γ-CuBr
functional: SCAN
cell parameter a: 5.641 angstrom
measured: a = 5.69 Å (γ, cubic)